{"compound": "MnNbSe5 (101) surface", "space_group": "P2_1/m, monoclinic", "method": "r2SCAN+rVV10", "work function Φ [eV]": 4.96}
{"compound": "ZrSnS3", "space_group": "Pnma", "method": "r2SCAN+rVV10", "net magnetic moment μ [Bohr magnetons per atom]": 0.00}
{"compound": "Ge2ON2 (110) surface", "space_group": "Cmc2_1, orthorhombic", "system": "atoms: as cut", "method": "r²SCAN", "ionisation potential from a semi-local functional [eV]": 6.90, "electron affinity E_ea calculated with a semilocal XC functional [eV]": 3.49}
{"compound": "Ti3Nb13", "space_group": "Pm-3m, cubic", "method": "r²SCAN", "mean atomic volume [Å^3/atom]": 17.9}
{"compound": "MgCd3S4 (120) surface", "space_group": "Pmn2_1, orthorhombic", "method": "r²SCAN", "surface energy γ [J/m²]": 0.48}
{"compound": "ErNiSi3 (131) surface", "space_group": "Cmmm, orthorhombic", "method": "r²SCAN", "remark": "on (131), next to Ni", "dissociation barrier of adsorbed CH4 (r2SCAN) [eV]": 1.12, "dissociative adsorption barrier of gas-phase CH4 (r2SCAN) [eV]": 0.901, "transition-state (TS) energy for CH4 splitting at the r2SCAN level [eV]": 0.90}
{"compound": "L21 Fe2TaGa", "method": "r²SCAN", "formation energy from the elements [eV per atom]": -0.15}
{"compound": "pyrochlore Sc2Si2O7", "space_group": "Fd-3m, cubic", "system": "boron incorporated on the silicon sublattice (B_Si)", "method": "the study of a defect (r2SCAN, along one configuration coordinate)", "Huang–Rhys parameter S of the defect center": 15.7, "acceptor-related photoluminescence bandwidth (room temperature) [eV]": 0.728}
{"compound": "CsCuO (100) surface", "space_group": "Cmcm, orthorhombic", "system": "atoms: as cut", "method": "r²SCAN", "ionisation potential from a semi-local functional [eV]": 2.82, "electron affinity E_ea calculated with a semilocal XC functional [eV]": 1.38}
{"compound": "Zn8TiSn15O40", "space_group": "Cm", "method": "HSEsol", "calculated band gap with SOC [eV]": 3.08, "D_calc [g/cc]": 6.14, "energy relative to competing phases [meV atom⁻¹]": 82}
{"compound": "Ag2HgGeSe3S", "space_group": "Pmn2_1, orthorhombic", "method": "r2SCAN+rVV10", "rigidity modulus [GPa]": 13, "Young's modulus E [GPa]": 35}
{"compound": "Fe12Rh", "space_group": "R-3, rhombohedral", "method": "r²SCAN", "mean atomic volume [Å^3/atom]": 12.0}